Calculated properties

Formula; Space group; Case; Method; net Bader charge of potassium [e]; Local magnetic moment on K [μ_B]; Relaxation volume [Å3]; Shortest potassium-silicon distance [angstrom]; Shortest potassium-tungsten distance [angstrom]
WSi2; I4/mmm; substitutional K on the W site (KW); r2SCAN; 0.43; 0; 15.5; 2.72; 3.22